Crystal, Space group, System, Functional, Remark, Result
ordered W0.5Mo0.5N, "Amm2, no. 38", -, r2SCAN+D3(BJ)+SOC, -, electronic density of states near the Fermi level (within about 0.2 eV) 0.520 states/eV per atom
NbTiSi4, "C2/m, no. 12", -, hybrid DFT (HSE06), -, electronic density of states near the Fermi level (within about 0.2 eV) 0.379 states/eV per atom
MnOsSi4, P4/mmm, -, DFT-PBEsol, -, electronic density of states near the Fermi level (within about 0.2 eV) 0.407 states/eV per atom; Voigt–Reuss–Hill shear modulus 123.4 GPa; Young's modulus (Voigt–Reuss–Hill average) 305.5 GPa; elastic stiffness c11 360.8 GPa; elastic stiffness c12 84.58 GPa; elastic stiffness c13 106.1 GPa
L12 ZrRh3, Pm-3m, -, DFT (LDA), -, electronic density of states near the Fermi level (within about 0.2 eV) 0.853 states/eV per atom; average Fermi velocity 4.515 10⁵ m/s
B11 TiAu, -, shear strain of +2.25% between the [110] and [001] directions, DFT (r2SCAN), -, electronic density of states near the Fermi level (within about 0.2 eV) 0.498 states/eV per atom; average Fermi velocity 4.386 10⁵ m/s; strain energy 2.377 meV/atom; shear component of the stress tensor 2.056 GPa
Ca2Sn2SiP, "P4mm, no. 99", at the lattice parameters of Ca2Sn2AsP, mBEEF, -, electronic density of states near the Fermi level (within about 0.2 eV) 0.361 states/eV per atom
PtAg3, "Pm-3m, no. 221", "ε_[001] = +2%, uniaxial", rSCAN, -, electronic density of states near the Fermi level (within about 0.2 eV) 0.289 states/eV per atom; average Fermi velocity 9.874 10⁵ m/s; strain energy 1.507 meV/atom; uniaxial stress (tension positive) 1.519 GPa
BaSrCuAg, F-43m, on the lattice of BaSrPdAg, DFT-PBEsol, -, electronic density of states near the Fermi level (within about 0.2 eV) 0.747 states/eV per atom; average Fermi velocity 4.837 10⁵ m/s; ħω_p (directional average) 4.433 eV; ⟨ρλ⟩ (orientational average) 13.28 10⁻¹⁶ Ω m²
MnIrCu2, "I4/mmm, no. 139", -, DFT-PBEsol, -, electronic density of states near the Fermi level (within about 0.2 eV) 0.771 states/eV per atom; average Fermi velocity 3.093 10⁵ m/s; spin polarisation in the vicinity of the Fermi level 34.62 %; Voigt–Reuss–Hill shear modulus 68.96 GPa; Young's modulus (Voigt–Reuss–Hill average) 185.4 GPa; elastic stiffness c11 241.4 GPa
NbPd2, Immm, -, WC, -, electronic density of states near the Fermi level (within about 0.2 eV) 0.617 states/eV per atom; average Fermi velocity 5.492 10⁵ m/s
La2Y2Pt2O, "I4/mmm, no. 139", -, DFT (r2SCAN), "doubtful: the average over energy may be far from the value at the Fermi level itself, and can even change the other way", electronic density of states near the Fermi level (within about 0.2 eV) 0.676 states/eV per atom
Pd2Pt2Al, "C2/m, no. 12", at the lattice parameters of Ni2Pt2Al, LDA (VWN), -, electronic density of states near the Fermi level (within about 0.2 eV) 0.736 states/eV per atom